Task: estimate the DFT-LDA result for a two-dimensional (2D) nanosheet of gallium(II) telluride (GaTe).
Answer: E_vac − E_CBM 3.83 eV

Task: estimate the RPBE result for a two-dimensional (2D) nanosheet of zirconium nitride bromide (ZrNBr) (biaxial in-plane strain ε = +1%).
Answer: E_vac − E_CBM 4.69 eV

Task: estimate the DFT (PBE) result for a sheet of In2TeSe (remark: doubtful).
Answer: E_vac − E_CBM 4.22 eV

Task: estimate the LAK result for a two-dimensional (2D) nanosheet of MoSeTe (remark: doubtful).
Answer: E_vac − E_CBM 4.42 eV

Task: estimate the BLYP result for a two-dimensional (2D) nanosheet of ordered Hf0.75Ti0.25S0.25Se1.75.
Answer: E_vac − E_CBM 5.01 eV

Task: estimate the DFT (PBEsol) result for a two-dimensional (2D) nanosheet of CuTe2Br (at the lattice parameters of CuTe2Cl).
Answer: E_vac − E_CBM 4.14 eV

Q: What does DFT (PBE) give for a two-dimensional (2D) nanosheet of BiSbSe3 (biaxial in-plane strain ε = -1%)?
A: The E_vac − E_CBM is 4.90 eV.

Task: estimate the HSE06 hybrid DFT result for a two-dimensional (2D) nanosheet of BiAsTa2O4S4 (at the lattice parameters of BiPTa2O4S4) (remark: doubtful).
Answer: E_vac − E_CBM 3.74 eV

Task: estimate the DFT (PBEsol) result for a two-dimensional (2D) nanosheet of GeBiInTe4 (remark: doubtful).
Answer: E_vac − E_CBM 4.92 eV

Q: What does DFT (PBEsol) give for a two-dimensional (2D) nanosheet of Al2S2Se?
A: The E_vac − E_CBM is 3.59 eV.

Task: estimate the DFT (PBEsol) result for a sheet of BiScTe3 (remark: doubtful).
Answer: E_vac − E_CBM 3.95 eV

Q: What does PW91 give for a two-dimensional (2D) nanosheet of gold monoiodide (AuI)?
A: The E_vac − E_CBM is 2.92 eV.

Q: What does DFT (PBE) give for a two-dimensional (2D) nanosheet of HfSSe (at the lattice parameters of PtSSe)?
A: The E_vac − E_CBM is 5.03 eV.

Q: What does LAK give for a two-dimensional (2D) nanosheet of ordered Zr0.25Hf0.75S2?
A: The E_vac − E_CBM is 5.09 eV.

Q: What does SCAN give for a two-dimensional (2D) nanosheet of ordered Sn0.5Ge0.5Se2?
A: The E_vac − E_CBM is 5.55 eV.

Q: What does DFT (PBE) give for a two-dimensional (2D) nanosheet of germanium(II) sulfide (GeS) (uniaxial strain of +1.5% parallel to the shortest primitive vector, no Poisson relaxation)?
A: The E_vac − E_CBM is 3.30 eV.

Q: What does DFT (PBE) give for a two-dimensional (2D) nanosheet of InBiSTe2 (remark: doubtful)?
A: The E_vac − E_CBM is 4.84 eV.

Q: What does r2SCAN+D3(BJ) give for a sheet of GeP (+0.75% biaxial strain in its plane)?
A: The E_vac − E_CBM is 3.91 eV.

Task: estimate the r2SCAN meta-GGA result for a two-dimensional (2D) nanosheet of lead monoxide (PbO) (uniaxially strained in-plane by +6%, normal to a shortest lattice vector, remaining dimensions unchanged).
Answer: E_vac − E_CBM 2.05 eV

Task: estimate the DFT (PBE) result for a two-dimensional (2D) nanosheet of ScSb3Te6 (remark: doubtful).
Answer: E_vac − E_CBM 4.47 eV

Q: What does WC give for a two-dimensional (2D) nanosheet of ordered MoS1.5Se0.5 (remark: doubtful)?
A: The E_vac − E_CBM is 4.35 eV.

Q: What does DFT (PBEsol) give for a two-dimensional (2D) nanosheet of Sn3S2Se4 (biaxial in-plane strain ε = -0.8%) (remark: doubtful)?
A: The E_vac − E_CBM is 5.10 eV.

Q: What does DFT (PBEsol) give for a two-dimensional (2D) nanosheet of Zn2PBr (remark: doubtful)?
A: The E_vac − E_CBM is 3.71 eV.

Q: What does HSEsol give for a two-dimensional (2D) nanosheet of ordered SnS1.5Se0.5 (remark: doubtful)?
A: The E_vac − E_CBM is 5.04 eV.

Task: estimate the HSE06 hybrid DFT result for a sheet of ZnSn2O3.
Answer: E_vac − E_CBM 2.52 eV

Task: estimate the DFT (PBE) result for a two-dimensional (2D) nanosheet of SnGeRhVTe6 (remark: doubtful).
Answer: E_vac − E_CBM 4.76 eV

Q: What does DFT (PBEsol) give for a sheet of BiScSe2Te?
A: The E_vac − E_CBM is 5.11 eV.

Task: estimate the r2SCAN meta-GGA result for a two-dimensional (2D) nanosheet of MgP2SnS6.
Answer: E_vac − E_CBM 3.71 eV

Q: What does DFT (PBE) give for a two-dimensional (2D) nanosheet of ordered Sn0.5Ge0.5Sb2Te4 (remark: doubtful)?
A: The E_vac − E_CBM is 4.89 eV.

Task: estimate the HSE06@PBE result for a two-dimensional (2D) nanosheet of ordered GeTe0.5Se0.5 (+1% uniaxial strain along the shortest lattice vector) (remark: doubtful).
Answer: E_vac − E_CBM 3.40 eV

Task: estimate the r2SCAN meta-GGA result for a two-dimensional (2D) nanosheet of platinum(IV) sulfide (PtS2) (biaxial in-plane strain ε = +4%).
Answer: E_vac − E_CBM 4.82 eV

Task: estimate the DFT (PBEsol) result for a sheet of Ga2SeS (remark: doubtful).
Answer: E_vac − E_CBM 3.68 eV